Q: What does DFT-PBEsol give for the LaCuCd(11-21) surface in P-62m (alternate slab termination)?
A: The specific surface energy is 1.05 J/m^2.

Task: estimate the DFT-r2SCAN result for the Nb6SnSb(221) surface in Pm-3.
Answer: specific surface energy 2.11 J/m^2

Q: What does DFT-r2SCAN give for the PrCu2Si2(112) surface in I4/mmm?
A: The specific surface energy is 1.45 J/m^2.

Task: estimate the DFT-r2SCAN result for the SrLa4Ti4O15(10-11) surface in P3c1.
Answer: specific surface energy 1.25 J/m^2

Task: estimate the DFT-r2SCAN result for the LaCuGe2(111) surface in Cmcm.
Answer: specific surface energy 1.01 J/m^2

Q: What does DFT-r2SCAN give for the (110) surface of BeTe in F-43m?
A: The specific surface energy is 0.45 J/m^2.

Q: What does DFT-r2SCAN give for the ZrCuGe(210) surface in Pnma?
A: The specific surface energy is 1.59 J/m^2.

Q: What does DFT-r2SCAN give for the antiperovskite Nd3InC(210) surface?
A: The specific surface energy is 1.16 J/m^2.

Q: What does DFT-r2SCAN give for the Li4CdB4(0001) surface in P-3m1?
A: The specific surface energy is 0.23 J/m^2.

Q: What does DFT-PBEsol give for the Sn4P3S(111) surface in Pm-3m?
A: The specific surface energy is 0.56 J/m^2.

Task: estimate the r2SCAN+rVV10 result for the rock-salt PbPo(331) surface.
Answer: specific surface energy 0.45 J/m^2

Task: estimate the DFT-PBEsol result for the Nb12AlSiSb2(321) surface in Fm-3.
Answer: specific surface energy 2.32 J/m^2

Task: estimate the DFT-r2SCAN result for the rock-salt SnP(111) surface in Fm-3m.
Answer: specific surface energy 0.29 J/m^2

Task: estimate the DFT-r2SCAN result for the (01-11) surface of LiMgAlH6 in P321.
Answer: specific surface energy 0.65 J/m^2

Q: What does DFT-r2SCAN give for the (110) surface of Hg2Cd in I4/mmm?
A: The specific surface energy is 0.29 J/m^2.

Task: estimate the DFT-r2SCAN result for the (110) surface of Ba2HoTaO6 in I4/m.
Answer: specific surface energy 1.15 J/m^2

Q: What does DFT-r2SCAN give for the hexagonal La2O3(11-22) surface in P-3m1?
A: The specific surface energy is 1.00 J/m^2.

Q: What does DFT-r2SCAN give for the α-MgH2(100) surface?
A: The specific surface energy is 0.65 J/m^2.

As measured, KI (Fm-3m) has a surface energy of 0.139 J/m² ((001) face, extrapolated to 0 K, cleavage or contact angle).
Task: estimate the r2SCAN+rVV10 result for the (110) surface of KI in Fm-3m.
Answer: specific surface energy 0.24 J/m^2

Task: estimate the DFT-PBEsol result for the Nb6SnBi(312) surface in Pm-3.
Answer: specific surface energy 2.15 J/m^2

Q: What does DFT-PBEsol give for the Sn9P8S(001) surface in I4/mmm?
A: The specific surface energy is 0.48 J/m^2.

Task: estimate the DFT-r2SCAN result for the NbNiB2(102) surface in Pnma (treated as non-magnetic).
Answer: specific surface energy 3.17 J/m^2

Task: estimate the DFT-r2SCAN result for the (10-13) surface of WNiP2 in P63/mmc (no spin).
Answer: specific surface energy 1.61 J/m^2

Task: estimate the DFT-r2SCAN result for the LiAlH4(100) surface in Cmmm.
Answer: specific surface energy 0.14 J/m^2